Simulation summary

compound & space group & case & method & remark & result \\
\hline
orthorhombic Sc$_{2}$NiGa$_{2}$(1 0 0) surface & #38 & no spin & DFT-r2SCAN & - & work function Φ 2.77 eV \\
tetragonal BaNd$_{2}$PdO$_{5}$ & #127 & - & r²SCAN+rVV10 & - & E$_{form}$ -2.93 eV/atom \\
NbRhPd2 & I4/mmm & - & DFT-r2SCAN & - & average energy of a set of vacancies 1.95 eV \\
CeRu2P2 & I4/mmm & (001) surface & DFT-r2SCAN & - & γ$_{surf}$ 1.16 J m⁻² \\
orthorhombic KNaCu$_{2}$O$_{4}$ & #59 & - & r²SCAN+U & - & E$_{form}$ -1.12 eV/atom \\
Gd7Cu16TaO32 & P2 & - & r²SCAN+U & the magnetic order is undecided & maximum local moment m$_{max}$ 6.88 μB; saturation magnetization 0.44 T; energy of the lowest non-ferromagnetic order relative to the ferromagnetic state -2 meV per magnetic atom \\
In3TaTe4 & I-43m & - & DFT-r2SCAN & - & compression modulus 19 GPa \\
tetragonal Ti$_{2}$NbAl(0 0 1) surface & #139 & - & DFT-r2SCAN & - & γ$_{surf}$ 2.00 J m⁻² \\